First-principles data

1. Sr3SbI3 [Pm-3m]: r²SCAN+rVV10 electron density-of-states effective mass 1.0 mₑ, effective conduction band density of states (300 K) 2.6e+19 cm^-3, energy offset of the second conduction band from the first 0.00 eV, m_h* 0.49 mₑ, m_h* (DOS) 0.94 mₑ, effective density of states at the valence band edge at 300 K 2.3e+19 cm^-3
2. LiTl3O2 [C2/m]: r²SCAN+rVV10 electron density-of-states effective mass 1.1 mₑ, effective conduction band density of states (300 K) 2.8e+19 cm^-3, energy offset of the second conduction band from the first 0.76 eV, m_h* 1.3 mₑ, m_h* (DOS) 2.4 mₑ, effective density of states at the valence band edge at 300 K 9.4e+19 cm^-3
3. LiTl2PaSe4 [P2/m]: r²SCAN+rVV10 electron density-of-states effective mass 5.0 mₑ, effective conduction band density of states (300 K) 2.8e+20 cm^-3, energy offset of the second conduction band from the first 0.08 eV, m_h* 0.74 mₑ, m_h* (DOS) 1.0 mₑ, effective density of states at the valence band edge at 300 K 2.6e+19 cm^-3
4. K2AgAuO4 [Amm2]: r2SCAN meta-GGA electron density-of-states effective mass 1.7 mₑ, effective conduction band density of states (300 K) 5.5e+19 cm^-3, energy offset of the second conduction band from the first 1.15 eV, m_h* 2.9 mₑ, m_h* (DOS) 4.7 mₑ, effective density of states at the valence band edge at 300 K 2.6e+20 cm^-3
5. NpHfN2Te [P21/m]: r2SCAN meta-GGA electron density-of-states effective mass 9.8 mₑ, effective conduction band density of states (300 K) 7.6e+20 cm^-3, energy difference from the first conduction band to the next with the same spin 0.01 eV, m_h* 0.70 mₑ, m_h* (DOS) 1.6 mₑ, effective density of states at the valence band edge at 300 K 5e+19 cm^-3
6. Cs2HgH2Br6 [C2/m]: r²SCAN+rVV10 electron density-of-states effective mass 0.50 mₑ, effective conduction band density of states (300 K) 8.8e+18 cm^-3, energy offset of the second conduction band from the first 1.90 eV, m_h* 1.6 mₑ, m_h* (DOS) 2.9 mₑ, effective density of states at the valence band edge at 300 K 1.2e+20 cm^-3
7. SrMg2Sb2 [P-3m1]: r²SCAN+rVV10 electron density-of-states effective mass 1.2 mₑ, effective conduction band density of states (300 K) 3.1e+19 cm^-3, energy offset of the second conduction band from the first 1.14 eV, m_h* 0.49 mₑ, m_h* (DOS) 1.0 mₑ, effective density of states at the valence band edge at 300 K 2.7e+19 cm^-3
8. LiAgCeBr6 [P-31c]: r²SCAN+rVV10 electron density-of-states effective mass 45 mₑ, effective conduction band density of states (300 K) 7.5e+21 cm^-3, energy offset of the second conduction band from the first 0.00 eV, m_h* 2.4 mₑ, m_h* (DOS) 5.5 mₑ, effective density of states at the valence band edge at 300 K 3.2e+20 cm^-3
9. magnesium nitrate [Pca21]: r2SCAN meta-GGA electron density-of-states effective mass 11 mₑ, effective conduction band density of states (300 K) 9.1e+20 cm^-3, energy offset of the second conduction band from the first 0.00 eV, m_h* (DOS) 31 mₑ, effective density of states at the valence band edge at 300 K 4.3e+21 cm^-3, energy spacing of the two uppermost valence bands 0.00 eV
10. Rb3NaIrO4 [C2/c]: r2SCAN meta-GGA electron density-of-states effective mass 14 mₑ, effective conduction band density of states (300 K) 1.2e+21 cm^-3, energy difference from the first conduction band to the next with the same spin 0.00 eV, m_h* (DOS) 20 mₑ, effective density of states at the valence band edge at 300 K 2.3e+21 cm^-3, VB1–VB2 splitting in the spin channel of the VBM 0.45 eV
11. KFe2PdBr8 [Cm]: r²SCAN+U+rVV10 electron density-of-states effective mass 5.5 mₑ, effective conduction band density of states (300 K) 3.2e+20 cm^-3, energy difference from the first conduction band to the next with the same spin 0.23 eV, spin splitting between the conduction band edges 0.04 eV, m_h* 3.3 mₑ, m_h* (DOS) 2.7 mₑ
12. ScCmSe3 [Cmcm]: r2SCAN meta-GGA electron density-of-states effective mass 0.65 mₑ, effective conduction band density of states (300 K) 1.3e+19 cm^-3, energy difference from the first conduction band to the next with the same spin 0.34 eV, m_h* 0.51 mₑ, m_h* (DOS) 0.59 mₑ, effective density of states at the valence band edge at 300 K 1.2e+19 cm^-3
13. CsCdAlCl6 [P312]: r²SCAN+rVV10 electron density-of-states effective mass 0.55 mₑ, effective conduction band density of states (300 K) 1e+19 cm^-3, energy offset of the second conduction band from the first 0.86 eV, m_h* 8.1 mₑ, m_h* (DOS) 23 mₑ, effective density of states at the valence band edge at 300 K 2.8e+21 cm^-3
14. Li5FeSi2O8 [C2]: r²SCAN+U electron density-of-states effective mass 31 mₑ, effective conduction band density of states (300 K) 4.4e+21 cm^-3, energy difference from the first conduction band to the next with the same spin 0.10 eV, m_h* 7.6 mₑ, m_h* (DOS) 13 mₑ, effective density of states at the valence band edge at 300 K 1.2e+21 cm^-3
15. RbAgI4 [C2/m]: r²SCAN+rVV10 electron density-of-states effective mass 1.6 mₑ, effective conduction band density of states (300 K) 5.3e+19 cm^-3, energy offset of the second conduction band from the first 1.87 eV, m_h* 0.84 mₑ, m_h* (DOS) 2.5 mₑ, effective density of states at the valence band edge at 300 K 1e+20 cm^-3
16. C12H9N3O2S [P-1]: r²SCAN+rVV10 electron density-of-states effective mass 8.3 mₑ, effective conduction band density of states (300 K) 6e+20 cm^-3, energy offset of the second conduction band from the first 0.11 eV, m_h* 21 mₑ, m_h* (DOS) 15 mₑ, effective density of states at the valence band edge at 300 K 1.4e+21 cm^-3
17. SrAg2PuCl8 [P-1]: r²SCAN+rVV10 electron density-of-states effective mass 18 mₑ, effective conduction band density of states (300 K) 2e+21 cm^-3, energy difference from the first conduction band to the next with the same spin 0.10 eV, m_h* 3.9 mₑ, m_h* (DOS) 8.0 mₑ, effective density of states at the valence band edge at 300 K 5.7e+20 cm^-3
18. Ca2CdO2Cl2 [C2/m]: r2SCAN meta-GGA electron density-of-states effective mass 0.48 mₑ, effective conduction band density of states (300 K) 8.5e+18 cm^-3, energy offset of the second conduction band from the first 2.68 eV, m_h* 3.1 mₑ, m_h* (DOS) 7.4 mₑ, effective density of states at the valence band edge at 300 K 5e+20 cm^-3
19. C14H16CuN8O10 [P-1]: r²SCAN+rVV10 electron density-of-states effective mass 4.7 mₑ, effective conduction band density of states (300 K) 2.6e+20 cm^-3, energy difference from the first conduction band to the next with the same spin 0.65 eV, spin splitting between the conduction band edges 0.73 eV, m_h* 4.5 mₑ, m_h* (DOS) 4.4 mₑ
20. Cs2Pb2TeS2 [C2/m]: r²SCAN+rVV10 electron density-of-states effective mass 0.55 mₑ, effective conduction band density of states (300 K) 1e+19 cm^-3, energy offset of the second conduction band from the first 0.52 eV, m_h* 2.4 mₑ, m_h* (DOS) 5.6 mₑ, effective density of states at the valence band edge at 300 K 3.3e+20 cm^-3
21. SrYCuS3 [P21/m]: r2SCAN meta-GGA electron density-of-states effective mass 1.1 mₑ, effective conduction band density of states (300 K) 3e+19 cm^-3, energy offset of the second conduction band from the first 0.61 eV, m_h* 1.5 mₑ, m_h* (DOS) 4.8 mₑ, effective density of states at the valence band edge at 300 K 2.6e+20 cm^-3
22. SrSbS2F [P4/nmm]: r²SCAN+rVV10 electron density-of-states effective mass 0.93 mₑ, effective conduction band density of states (300 K) 2.3e+19 cm^-3, energy offset of the second conduction band from the first 0.00 eV, m_h* 0.079 mₑ, m_h* (DOS) 0.64 mₑ, effective density of states at the valence band edge at 300 K 1.3e+19 cm^-3
23. AuSbTe [C2/c]: r²SCAN+rVV10 electron density-of-states effective mass 0.96 mₑ, effective conduction band density of states (300 K) 2.4e+19 cm^-3, energy offset of the second conduction band from the first 0.36 eV, m_h* 0.24 mₑ, m_h* (DOS) 0.74 mₑ, effective density of states at the valence band edge at 300 K 1.6e+19 cm^-3
24. Sr3YIrO6 [R-3c]: r2SCAN meta-GGA electron density-of-states effective mass 4.8 mₑ, effective conduction band density of states (300 K) 2.6e+20 cm^-3, energy offset of the second conduction band from the first 0.08 eV, m_h* 4.5 mₑ, m_h* (DOS) 8.7 mₑ, effective density of states at the valence band edge at 300 K 6.4e+20 cm^-3
25. BaMn(SO4)2 [R-3]: r²SCAN+U electron density-of-states effective mass 0.38 mₑ, effective conduction band density of states (300 K) 5.8e+18 cm^-3, energy difference from the first conduction band to the next with the same spin 1.61 eV, spin splitting between the conduction band edges 0.18 eV, m_h* 4.6 mₑ, m_h* (DOS) 6.1 mₑ
26. KV(HPO3)2 [Cmc21]: r²SCAN+U electron density-of-states effective mass 7.1 mₑ, effective conduction band density of states (300 K) 4.7e+20 cm^-3, energy difference from the first conduction band to the next with the same spin 0.00 eV, spin splitting between the conduction band edges 1.27 eV, m_h* 3.4 mₑ, m_h* (DOS) 3.3 mₑ
27. Ba2YAlSe5 [P-1]: r²SCAN+rVV10 electron density-of-states effective mass 0.61 mₑ, effective conduction band density of states (300 K) 1.2e+19 cm^-3, energy offset of the second conduction band from the first 0.91 eV, m_h* 0.84 mₑ, m_h* (DOS) 1.1 mₑ, effective density of states at the valence band edge at 300 K 3e+19 cm^-3
28. Rb2P3 [Fddd]: r²SCAN+rVV10 electron density-of-states effective mass 1.7 mₑ, effective conduction band density of states (300 K) 5.4e+19 cm^-3, energy offset of the second conduction band from the first 0.02 eV, m_h* 3.8 mₑ, m_h* (DOS) 5.1 mₑ, effective density of states at the valence band edge at 300 K 2.9e+20 cm^-3
29. K3Fe2Se4 [Pnma]: r²SCAN+rVV10 electron density-of-states effective mass 6.1 mₑ, effective conduction band density of states (300 K) 3.7e+20 cm^-3, energy difference from the first conduction band to the next with the same spin 0.00 eV, m_h* 17 mₑ, m_h* (DOS) 10 mₑ, effective density of states at the valence band edge at 300 K 8e+20 cm^-3
30. BiZnInF6 [P312]: r2SCAN meta-GGA electron density-of-states effective mass 9.5 mₑ, effective conduction band density of states (300 K) 7.4e+20 cm^-3, energy offset of the second conduction band from the first 0.40 eV, m_h* 2.2 mₑ, m_h* (DOS) 3.1 mₑ, effective density of states at the valence band edge at 300 K 1.4e+20 cm^-3
31. K3Na2InO4 [P21/c]: r2SCAN meta-GGA electron density-of-states effective mass 0.41 mₑ, effective conduction band density of states (300 K) 6.6e+18 cm^-3, energy offset of the second conduction band from the first 1.58 eV, m_h* 17 mₑ, m_h* (DOS) 11 mₑ, effective density of states at the valence band edge at 300 K 9.1e+20 cm^-3
32. BaAgAuF6 [C2]: r2SCAN meta-GGA electron density-of-states effective mass 9.3 mₑ, effective conduction band density of states (300 K) 7.1e+20 cm^-3, energy offset of the second conduction band from the first 2.71 eV, m_h* 1.9 mₑ, m_h* (DOS) 2.8 mₑ, effective density of states at the valence band edge at 300 K 1.2e+20 cm^-3